We ran GGA-PBEsol on Co3Ni (space group P-6m2) and found that its density of states within about 0.4 eV of the Fermi level is 1.008 states/eV per atom, its spin polarisation near the Fermi level is -57.94 % and its largest spin moment on one atom is 1.653 μB.

When Co₃InC (space group Pm-3m) is calculated with r²SCAN (remark: doubtful: the cells may be in different spin or electronic states, so their differences needn't come from the stated change), the density of states within about 0.4 eV of the Fermi level is 0.810 states/eV per atom and the highest zone-centre vibration of the computed cell is 699.8 cm⁻¹.

We ran GGA-PBEsol on HfRu2TiO8 (space group Cmm2) and found that its density of states within about 0.4 eV of the Fermi level is 0.481 states/eV per atom, its shear modulus (Hill average) is 98.28 GPa, its Young's modulus (Hill average) is 261.5 GPa, its Poisson's ratio (Hill average) is 0.330, its longitudinal speed of sound in a polycrystal is 7.384 km/s and its transverse speed of sound in a polycrystal is 3.717 km/s.

When Ta3NbV2C6 (space group P3m1) is calculated with HSE, the density of states within about 0.4 eV of the Fermi level is 0.305 states/eV per atom.

We ran vdW-DF2 on ZrNb₄VN₆ (space group R3) and found that its density of states within about 0.4 eV of the Fermi level is 0.362 states/eV per atom.

We ran GGA-PBEsol on ordered Ti₂CoAl₀.₅Ga₂.₅ (space group I4mm) and found that its density of states within about 0.4 eV of the Fermi level is 0.729 states/eV per atom, its spin polarisation near the Fermi level is -3.37 %, its shear modulus (Hill average) is 78.91 GPa, its Young's modulus (Hill average) is 200.0 GPa, its highest zone-centre vibration of the computed cell is 339.1 cm⁻¹ and its largest spin moment on one atom is 0.339 μB.

We ran GGA-PBEsol on In3Al3N2As4 (space group P3m1) and found that its density of states within about 0.4 eV of the Fermi level is 0.070 states/eV per atom, its shear modulus (Hill average) is 35.17 GPa, its Young's modulus (Hill average) is 91.83 GPa, its elastic constant C11 is 130.9 GPa, its elastic constant C12 is 51.70 GPa and its elastic constant C13 is 46.74 GPa.

We ran r²SCAN+SOC on La6Sb2BiAs3 (space group C2) and found that its density of states within about 0.4 eV of the Fermi level is 0.145 states/eV per atom.

When Rh₆CuNiAl₄ (space group I4/mmm) is calculated with AM05, the density of states within about 0.4 eV of the Fermi level is 0.741 states/eV per atom, the spin polarisation near the Fermi level is -27.92 % and the largest spin moment on one atom is 0.865 μB.

When SrZn₂Al₂ (space group Fmmm) is calculated with HSE, the density of states within about 0.4 eV of the Fermi level is 0.338 states/eV per atom.

When La2ScRhZn2 (space group I4/mmm) is calculated with GGA-PBEsol, the density of states within about 0.4 eV of the Fermi level is 0.874 states/eV per atom and the highest zone-centre vibration of the computed cell is 184.4 cm⁻¹.

We ran GGA-PBEsol on ReIr5 (space group Cmmm) (remark: doubtful: it relaxed to a cell whose proportions differ from the given one's by over 8%) and found that its density of states within about 0.4 eV of the Fermi level is 0.756 states/eV per atom and its highest zone-centre vibration of the computed cell is 206.8 cm⁻¹.

We ran r²SCAN on Co2AlSi (space group P4/mmm) and found that its density of states within about 0.4 eV of the Fermi level is 0.258 states/eV per atom, its spin polarisation near the Fermi level is 53.63 %, its highest zone-centre vibration of the computed cell is 431.4 cm⁻¹, its largest spin moment on one atom is 0.733 μB and its energy of mixing from CoSi and CoAl in the Pm-3m structure is -82.41 meV/atom.

We ran MS-PBEl on Mo2Ge (space group P-31m) (remark: doubtful: it relaxed to a cell whose proportions differ from the given one's by over 8%) and found that its density of states within about 0.4 eV of the Fermi level is 0.575 states/eV per atom.

When WV₂ (space group I4₁/amd) is calculated with PBEsol+SOC, the density of states within about 0.4 eV of the Fermi level is 0.709 states/eV per atom.

We ran GGA-PBEsol on SrMnSnSb (space group Cmcm) and found that its density of states within about 0.4 eV of the Fermi level is 0.565 states/eV per atom, its spin polarisation near the Fermi level is -15.38 %, its shear modulus (Hill average) is 17.57 GPa, its Young's modulus (Hill average) is 47.43 GPa, its highest zone-centre vibration of the computed cell is 243.3 cm⁻¹ and its largest spin moment on one atom is 2.827 μB.